Calculated properties

SevenNet-0 (machine-learned potential) predicts that BaCaF2Cl2 in #99 has a compression modulus of 45 GPa.
PBEsol gives Ca3La3Sn2 in #47 a formation energy of -0.44 eV atom⁻¹.
PBEsol gives YScGaN3 in #107 a volume of 12.0 Å³/atom.
PET-OMat-S+D3(BJ) (machine-learned potential) gives CdI2-type hafnium diselenide ((0001) plane strained biaxially by +1%) a volume of 24.6 Å³/atom.